Crystal & Space group & Functional & Result \\
\hline
Nb6GaSn & Amm2 & r2SCAN & Nb 4d partial density of states at the Fermi level per eV per Nb atom 0.61; Ga 4s partial density of states at the Fermi level per eV per Ga atom 0.021; Ga 4p partial density of states at the Fermi level per eV per Ga atom 0.26; Sn 5s partial density of states at the Fermi level per eV per Sn atom 0.015; Sn 5p partial density of states at the Fermi level per eV per Sn atom 0.18 \\
monoclinic Sb$_4$As$_2$Se$_3$ & #12 & r2SCAN+rVV10 & Sb 5s partial density of states at the Fermi level per eV per Sb atom 0.004; Sb 5p partial density of states at the Fermi level per eV per Sb atom 0.052; As 4s partial density of states at the Fermi level per eV per As atom 0.006; As 4p partial density of states at the Fermi level per eV per As atom 0.018; Se 4p partial density of states at the Fermi level per eV per Se atom 0.014 \\
Sc3Ni2Si4 & C2/m & r2SCAN & Sc 3d partial density of states at the Fermi level per eV per Sc atom 0.53; Ni 3d partial density of states at the Fermi level per eV per Ni atom 0.43; Si 3p partial density of states at the Fermi level per eV per Si atom 0.18 \\
orthorhombic CaIrInGa & #36 & r2SCAN & Ca 3d partial density of states at the Fermi level per eV per Ca atom 0.30; Ir 5d partial density of states at the Fermi level per eV per Ir atom 0.50; In 5s partial density of states at the Fermi level per eV per In atom 0.057; In 5p partial density of states at the Fermi level per eV per In atom 0.48; Ga 4s partial density of states at the Fermi level per eV per Ga atom 0.057; Ga 4p partial density of states at the Fermi level per eV per Ga atom 0.45 \\